DFT results

When the surface reaction MoOF₃_ads → MoOF₂_ads + F_ads on Mo(110) with 10.7 × 10¹⁴ cm⁻² of preadsorbed O (1.12 nm² cell) is calculated with rev-vdW-DF2 (remark: this method missed its lab check on clean surfaces' barriers; the layer has a lower arrangement that the search missed; the layer rearranges into a higher form than its reference, and a lower one may exist; the clean surface was searched harder than the layer), the change in transition-state energy from the clean surface, with both energies relative to the gas is 1.95 eV. We ran r²SCAN+rVV10//rev-vdW-DF2 on the reaction cyclo[C(C)CCHC(CC)CHCH]* → CCHC(CC)CHCHCC* on Ru(0001) precovered with 9.8 O per nm² (1.02 nm² cell) (remark: the same calculation in rev-vdW-DF2 missed its lab check on clean surfaces' barriers) and found that its change in transition-state energy from the clean surface, with both energies relative to the gas is 3.75 eV.